Formula	Space group	System	Functional	Total spin magnetic moment of the cell [μ_B]	Maximum atom-resolved spin moment [μ_B]
Na2ScSbTe4	P2/m	titanium atom occupying an antimony lattice site, 1-in-4 replacement	r2SCAN+rVV10	1	0.996